Formula, Space group, Case, Method, Remark, Result
gaseous Pt(CO)2(PMe3), -, name: dicarbonyl(trimethylphosphine)platinum, binary-encounter-Bethe (BEB) theory on Hartree-Fock orbitals with an ωB97M-V threshold, not checked against measurements, 8 eV total electron ionisation (EI) cross-section 0.0516 Å²; 10 eV total electron ionisation (EI) cross-section 0.541 Å²; 12 eV total electron ionisation (EI) cross-section 1.47 Å²; 15 eV total electron ionisation (EI) cross-section 3.30 Å²; 20 eV total electron ionisation (EI) cross-section 7.67 Å²; 30 eV total electron ionisation (EI) cross-section 15.0 Å²
diamond-cubic germanium, Fd-3m, "antimony at a substitutional site paired with phosphorus at a substitutional site (Sb_{Ge}–P_{Ge}), net spin 1 μB at charge +1 and 0 μB at charge 0", DD-r2SCAN, one charge is never the lowest (negative U); it has rearranged away from the named sites; the pair isn't bound at some charges; from an extrapolated curve; such values missed their lab check, structural relaxation energy of the q = +1 state from the atomic positions of the q = 0 state 0.70 eV; structural relaxation energy of the q = 0 state from the atomic positions of the q = +1 state 0.40 eV
Pt(MeCp)Me3 adsorbed on bare GaN(10-10), -, "coverage 1.01 per nm², intact", RPBE-D3//r2SCAN+rVV10, "not checked against measurements; partly dissociated, with a bond stretched by over 18%; at best metastable, as a reacted form is lower in r2SCAN+rVV10", Ead (negative values indicate attraction to the surface) -1.63 eV
Ta migration along the fcc Ir Σ11 (113)[1-10] symmetric tilt GB, -, -, RPBE, the same calculation in r2SCAN missed its lab check, ΔE_sub of Ta relative to the most stable Ta state there 0.00 eV; energy of the Ta–vacancy pair on the Ir lattice sites above the Ta ground-state configuration there 1.25 eV